Calculated properties

We ran r2SCAN on Al2FeMgRh4 [No. 123] and found that its bare intraband plasma frequency ħω_p is 4.23 eV, its smallest principal value of unscreened ħω_p is 3.79 eV, its lowest-energy plasmon is 19.48 eV, its solar energy absorption of an opaque layer is 45 %, its luminous transmittance T_lum for a 10 nm thin film is 20 % and its spectral width of the hyperbolic regime is 0.00 eV.